Computed values

* Ge3Si5 (Cmm2), +0.8% uniaxial strain along [010]: r²SCAN maximum distance from Si to its first-shell neighbors 2.405 angstrom, ⟨ε⊥⟩ -0.154 %